First-principles data

According to DFT-r2SCAN, PtV12Si3 in Pmmm has a free-carrier plasma energy without interband screening of 2.37 eV, a lowest bare plasma energy over all polarisations of 2.31 eV, a first (lowest) plasmon energy of 19.52 eV, a plasmonic FOM (−Re ε/Im ε) at 633 nm of 0.13, an opaque-surface solar absorptance α_sol of 35 % and a daylight transmittance of a 10 nm film of 14 %.
At the DFT-r2SCAN level, Nb2Y2GeSi in P4mm shows a free-carrier plasma energy without interband screening of 3.44 eV, a lowest bare plasma energy over all polarisations of 2.28 eV, a first (lowest) plasmon energy of 16.31 eV, an opaque-surface solar absorptance α_sol of 49 %, a daylight transmittance of a 10 nm film of 22 % and a width of the photon-energy range with hyperbolic dispersion of 0.00 eV.